Simulation summary

Task: estimate the HSE06 on r²SCAN geometries result for an In atom (neighbours O at 2.04, 2.13, 2.13, 2.16, 2.28 and 2.65 Å; nearest metal Ga at 2.93 Å; 6.49 Å from the defect) at an O vacancy holding one H (charge 0; as H on metal; the missing O was bonded to 3 In and 1 Zn; nearest metals Zn at 1.8 Å, In at 2.2 Å, In at 2.4 Å, In at 2.6 Å and Zn at 3.0 Å) in amorphous InGaZnO$_{4}$ (a-InGaZnO$_{4}$) (remark: a learned potential made the glass; it may ionize in a larger cell; this form is never the stable one in HSE06).
Answer: local s spin magnetization inside the PAW sphere 0.002 electrons, p-orbital spin population in the atom's PAW sphere 0.001 electrons and l = 2 spin population in the atom's PAW augmentation sphere 0.000 electrons